First-principles data

* CoMnMoSc (P4mm, #99): PBEsol density of states within about 0.2 eV of the Fermi energy 0.906 states/eV per atom, average electron speed at the Fermi level 2.008 10⁵ m/s, spin polarization around the Fermi energy 64.49 %, highest spin moment of any atom 0.972 μB
* ReSnSe$_{4}$ (P2/m, #10): r2SCAN density of states within about 0.2 eV of the Fermi energy 0.419 states/eV per atom, spin polarization around the Fermi energy 18.52 %, highest spin moment of any atom 1.476 μB
* V$_{2}$ZrSSe$_{5}$ (P3m1, #156), -3.6% (0001) biaxial strain: PBE+D3(BJ) density of states within about 0.2 eV of the Fermi energy 0.465 states/eV per atom, spin polarization around the Fermi energy -0.59 %, highest spin moment of any atom 0.681 μB, strain energy E$_{s}$ 16.91 meV atom⁻¹, mean in-plane stress (negative in compression) -3.929 GPa
* Zr2CS MAX phase (P63/mmc): PBEsol density of states within about 0.2 eV of the Fermi energy 0.205 states/eV per atom
* VTaS$_{5}$ (I4mm, #107): PBE density of states within about 0.2 eV of the Fermi energy 0.605 states/eV per atom
* MoWO$_{6}$ (P4/mmm, #123), at a pressure of 5 GPa: PBEsol density of states within about 0.2 eV of the Fermi energy 0.079 states/eV per atom
* GaRuZrMg (F-43m, #216): PBEsol density of states within about 0.2 eV of the Fermi energy 0.615 states/eV per atom, average electron speed at the Fermi level 4.391 10⁵ m/s
* SnWSe$_{4}$ (P-6m2, #187): LDA density of states within about 0.2 eV of the Fermi energy 0.331 states/eV per atom
* Fe$_{2}$LaBaO$_{6}$ (Fm-3m, #225), -3% [111] uniaxial strain: PBE density of states within about 0.2 eV of the Fermi energy 0.326 states/eV per atom, spin polarization around the Fermi energy -45.04 %, highest spin moment of any atom 2.619 μB
* Nb$_{3}$W (P4/mmm, #123): LAK density of states within about 0.2 eV of the Fermi energy 1.165 states/eV per atom, average electron speed at the Fermi level 5.326 10⁵ m/s
* hcp Ru (P63/mmc): WC density of states within about 0.2 eV of the Fermi energy 0.811 states/eV per atom, average electron speed at the Fermi level 6.484 10⁵ m/s
* PtLi$_{2}$C$_{2}$ (P-3m1, #164), +1% axial strain along [11-20] at fixed cross-section: PBE density of states within about 0.2 eV of the Fermi energy 0.023 states/eV per atom, strain energy E$_{s}$ 0.124 meV atom⁻¹, longitudinal stress in uniaxial tension (+) or compression (−) 0.513 GPa
* Ge$_{2}$Ga$_{2}$Te$_{5}$ (P-3m1, #164): rev-vdW-DF2 density of states within about 0.2 eV of the Fermi energy 0.389 states/eV per atom
* NiPt$_{2}$RuSi$_{2}$ (R-3m, #166), at a pressure of 10 GPa: optB86b-vdW density of states within about 0.2 eV of the Fermi energy 0.821 states/eV per atom
* B2 AlNi (Pm-3m, #221): PW91 density of states within about 0.2 eV of the Fermi energy 0.395 states/eV per atom, average electron speed at the Fermi level 7.608 10⁵ m/s
* SnReS3Se (P3m1): PBE+D3(BJ) density of states within about 0.2 eV of the Fermi energy 0.492 states/eV per atom